Computed values

Mg3Li2Si2 [R3m] was studied in HSE06 hybrid DFT, where its calculated minimum direct band gap equals 1.16 eV, its calculated density equals 1.86 g/cm^3 and its energy relative to the most stable decomposition products equals 8 meV per atom.
Within r2SCAN meta-GGA, Zr6N [P-31m] is found to have a resistivity ρ at 300 K of 89.9 μΩ-cm.
Rb2Sb3Te6 [C2/m] was studied in r2SCAN+rVV10, where its calculated density equals 5.08 g/cm^3, its energy relative to the most stable decomposition products equals 36 meV per atom, its cohesive energy E_c equals 2.70 eV/atom and its density of states at the Fermi level equals 0.49 per eV per atom.
Within HSE06 hybrid DFT, In2ZnCu2S5 [C2221] (temperature: 300) is found to have a c-axis κ_l at T = 300 K obtained by solving the BTE at the HSE06 level of 8.07 W/m-K.